Within GGA-PBEsol, the (11-20) surface of Mg3STe2 (space group P-3m1) (8.0 Å film) is found to have a surface energy σ of 0.5 J m⁻².

Within revPBE+D3(BJ), the (0 1 0) MgCaSi surface (space group Pnma, orthorhombic) (8.8 Å film) (remark: doubtful: it includes the strain energy of another functional's geometry) is found to have a surface energy σ of 1.4 J m⁻².